Calculated properties

- Na$_2$NiSeS (No. 36): r²SCAN V/N 20 Å³/atom
- Zr3Cu3Al2 (P63/mcm): r²SCAN V/N 17 Å³/atom